Computed values

## free-standing Hf0.5Zr0.5O2 slab (parent phase: polar orthorhombic Pca21, orientation: (001), cation layers: 6), polar axis c, Hf and Zr in alternate planes, with 1 × (F⁻ added on the positive face and O replaced by F on the negative face) per 26 Å² cell
HSE06 on r2SCAN+rVV10 geometries results
remark: not checked against measurements; the k-mesh can miss a band edge
electron affinity from the bulk CBM at the positive polar surface: 1.79 eV
E_vac − E_CBM(bulk) at the negative polar face: 2.68 eV